crystal & system & method & remark & result \\
\hline
SiH₃ adsorbed on a β-Si₃N₄(0001) surface terminated with 6.0 NH₂ nm⁻² and 6.0 NH nm⁻² & molecular adsorption, coverage 0.67 nm⁻² & HSE06-D3//r2SCAN+rVV10 & not checked against measurements & binding energy to the surface (negative if bound) -0.32 eV \\
BuPO3H2 adsorbed on amorphous SiO2 with 4.1 F per nm² & molecular adsorption, coverage 0.69 nm⁻² & rev-vdW-DF2//r2SCAN+rVV10 & not checked against measurements; one small patch, and a learned potential made the glass; the surface is metastable, as it has a lower form & binding energy to the surface (negative if bound) -1.17 eV \\
NH₃* on Ni/Si-terminated NiSi(111) & - & r2SCAN+rVV10//rev-vdW-DF2 & the same calculation in rev-vdW-DF2 missed its lab check & ΔE_ads (negative for stable adsorption) -1.38 eV \\
hexafluoroacetylacetone (enol) adsorbed on bare monoclinic WO3(001) & molecular adsorption, coverage 0.92 nm⁻² & ωB97M-V//r2SCAN+rVV10 & not checked against measurements & binding energy to the surface (negative if bound) -1.00 eV \\